Simulation summary

(101) face of low cristobalite (SiO2) bearing 4.9 Cl atoms per nm², etch step (*O)3SiCl + HCl(g) + H2O(g) → (*O)2SiCl2 + *OH + H2O(g) (HCl breaking the Si-O back bond, with H2O as the proton's relay), supercell cross-section 1.63 nm²
functional: HSE06-D3(BJ)//r2SCAN+rVV10
remark: not checked against measurements
co-adsorption energy of both molecules before reaction (negative if bound): -0.61 eV
reaction energy (from the separated reactants to the separated products): 1.25 eV
reaction energy (from the separated reactants to the separated products, at the best site found): 0.25 eV
reaction energy (from the separated reactants to the adsorbed products, before desorption): 0.86 eV